Computed values

DFT-PBEsol predicts that SrLaCuIn intermetallic [F-43m] (using the SrLaAuIn cell parameters) has a theoretical band gap of 0.00 eV.
DFT-HSE06 predicts that YSc4InN6 [Pm] has a theoretical band gap of 1.57 eV.